## Mo(110) (clean surface), surface Mo atom (bonded to 2 H and 10 Mo, and to Si of the adsorbate; 0.1 Å above the adsorbate-free surface's top heavy atom; one of 2 alike) beside reacted SiH4 (split into SiH (on Mo) and 3 × H (on Mo)), coverage 0.89 per nm²
RPBE ΔSCF on r2SCAN+rVV10 geometries results
remark: its lab check passed, but had no case like this; other products may be lower
core-level Mo 3d5/2 binding energy (from the Fermi level, calibrated to one measured line): 227.83 eV
core-level Mo 3d5/2 binding-energy shift (relative to the substrate's own line): -0.07 eV